First-principles data

crystal	system	theory	remark	result
reaction AlH2(Cp)* → AlH(Cp)* + H* on Al/Ni-terminated NiAl(110)	-	harmonic transition-state theory on RPBE//rev-vdW-DF2	no saddle, as the path falls straight to the products	log10 kf(200 °C) in s⁻¹ 10.4; log10 kf(300 °C) in s⁻¹ 10.6; log10 kf(400 °C) in s⁻¹ 10.8; log10 of the reverse reaction rate per site in s⁻¹ at unit coverages and 300 °C 10.6; log10 of the reactive sticking probability at 300 °C 0.0
MoO2 on the (110) surface of molybdenum precovered with 16.9 silicon atoms per nm²	1.12 nm² cell	rev-vdW-DF2	this method missed its lab check on clean surfaces; an adsorbed state may be short-lived	adsorption energy penalty vs. the clean surface (positive = weaker binding) 1.53 eV
aqueous [In(C4H5NO4)(H2O)4]⁺	capped trigonal prismatic, singlet, ligand bound by 1 amine N and 2 carboxyl O; ligand, in any protonation state: iminodiacetate	ωB97M-V/SMD//B3LYP-D4 with no outer waters	-	HOMO eigenvalue -10.123 eV; LUMO level (possibly a diffuse orbital) 0.147 eV; continuum solvation free energy ΔG_solv -517.9 kJ mol⁻¹; dipole moment relative to the centre of mass 20.30 D
CO2* on γ-TiAl(110) with Al termination	-	rev-vdW-DF2	this method missed its lab check on binding energies	adsorption free energy in the harmonic approximation at 200 °C and 10 Pa -0.02 eV; adsorption free energy in the harmonic approximation at 300 °C and 10 Pa 0.23 eV; adsorption free energy in the harmonic approximation at 400 °C and 10 Pa 0.48 eV
gaseous YCl2Br	name: bromodichloroyttrium	B2GP-PLYP-D3(BJ)//ωB97X-D3(BJ)	not checked against measurements	vertical ionisation energy (VIE) 10.90 eV; adiabatic ionisation potential (AIP) 10.19 eV; EA_v 1.44 eV; adiabatic electron affinity Eea 1.57 eV; VDE of the anion 1.71 eV
bare Cu(111) slab	reaction [C6H6N]* + RuCp2 → C5H5* + [C6H6N]Ru(C5H5) (RuCp2 = bis(cyclopentadienyl)ruthenium) at a full inhibitor layer of aniline (bound by aniline → C6H6N* + ½ H2; 5.4 per nm²), less one molecule per cell,, 1.48 nm² cell	r²SCAN+rVV10	not checked against measurements; a higher saddle may lie on the way; a lower path may exist; an inhibitor lifts off the surface, over an unknown barrier; from a constrained structure, not a true saddle	ETS relative to the separated reactants 3.41 eV; activation barrier from the adsorbed state 4.01 eV
1L MoS2, adsorbed chlorine at an areal density of 8.6 atoms/nm²	1.40 nm² cell	r²SCAN+rVV10	a rebuilt layer, which a real surface needn't reach	Bader charge state (average net charge) of newly added Cl attached to 1 Mo -0.42 e; mean bonded Cl-Mo interatomic distance, added Cl attached to 1 Mo 2.292 Å
B–O bond cleavage in adsorbed BO, leaving B* and O*, on tetragonal MoSi2(112) with Si termination	-	harmonic transition-state theory on rev-vdW-DF2	this method missed its lab check on barriers; a lower path, on which other bonds change too, may exist	log10 kf(200 °C) in s⁻¹ -4.5; log10 kf(300 °C) in s⁻¹ -1.5; log10 kf(400 °C) in s⁻¹ 0.7
antipolar Pbca HfO2 with a cation-site Sn fraction of 3.12% and an uncompensated O-site vacancy fraction of 1.56%	stress-free, one quasi-random Hf31SnO63 cell	PBEsol	not checked against measurements	shortest cell edge in the pseudocubic setting 4.982 Å; median of the three pseudocubic lattice parameters 5.059 Å; largest of the three pseudocubic cell lengths 5.226 Å
α-quartz SiO2(10-10) with 7.6 vicinal silanols per nm²	surface O atom (bonded to 2 Si; 1.6 Å below the surface's top heavy atom; one of 5 alike)	r²SCAN on r²SCAN+rVV10 geometries	-	Bader effective charge of oxygen in the ground state -1.62 e; QTAIM charge of O in the presence of the core hole, including the hole's charge -0.89 e
Si(100)-(2×1), with one H on each dimer atom	surface Si atom (bonded to 3 Si, and to Mg of the adsorbate; 0.1 Å above the adsorbate-free surface's top heavy atom) beside the adsorbed product of the step Si-H* + MgCp2 → Si-Mg(C5H5)* + CpH, coverage 0.85 per nm²	HSE06 ΔSCF on r²SCAN+rVV10 geometries	its lab check passed, but had no case like this; the product may have lower forms	Si 2p3/2 core-level binding energy (CLBE, from the surface's pre-adsorption vacuum level, aligned to one measured peak) 103.66 eV; Si 2p3/2 binding energy shift relative to the substrate peak -0.25 eV
the gas-phase insertion WH2Cp2 + SiCl2 → WH(SiHCl2)Cp2	-	ωB97M-V//ωB97X-D3(BJ)	-	ratio of the Eckart tunneling-corrected to the uncorrected rate constant for the highest TS at 100 °C 1.2; ratio of the Eckart tunneling-corrected to the uncorrected rate constant for the highest TS at 200 °C 1.1; ratio of the Eckart tunneling-corrected to the uncorrected rate constant for the highest TS at 300 °C 1.1; ratio of the Eckart tunneling-corrected to the uncorrected rate constant for the highest TS at 400 °C 1.1
gaseous HfCl2	name: hafnium dichloride	ωB97X-D3(BJ)	-	distance from central Hf to ligand Cl 2.325 Å; angle subtended at Hf by two Cl atoms 166 deg
gas-phase dissociative electron attachment e⁻ + Al(NEtMe)3 → Al(NEtMe)2 + NEtMe⁻	-	B2GP-PLYP-D3(BJ)//ωB97X-D3(BJ)	not checked against measurements	thermochemical threshold at 0 K 3.36 eV
amorphous indium gallium zinc oxide with an atomic ratio of In:Ga:Zn = 1:3:6	mean spectrum of 8 random O atoms, defect-free, quenched sample 1, 1 eV broadening, energy scale calibrated to ZnO's measured peak	r²SCAN with a full core hole	not checked against measurements; a learned potential made the glass	O K-edge XAS peak cross-section (1st of 2 peaks) 0.92 Mb; σ_abs at O K-edge peak 2 of 2 0.88 Mb
gas-phase dissociation SiCpCl2 → SiCl2 + Cp	-	ωB97M-V//ωB97X-D3(BJ)	not checked against measurements	dissociation energy at 0 K 1.10 eV